Calculated properties

[PBEsol + Boltzmann transport] L12 Rh3Zr (remark: the same calculation in r2SCAN missed its lab check): phonon-limited resistivity at 295 K = 11.3 μΩ cm, phonon-limited resistivity at 373 K = 14.5 μΩ cm, phonon-limited resistivity at 673 K = 26.0 μΩ cm
[PBEsol + Boltzmann transport] MgCuSn (space group F-43m) (remark: the same calculation in r2SCAN missed its lab check): phonon-limited resistivity at 295 K = 5.44 μΩ cm, phonon-limited resistivity at 373 K = 7.00 μΩ cm, phonon-limited resistivity at 673 K = 12.9 μΩ cm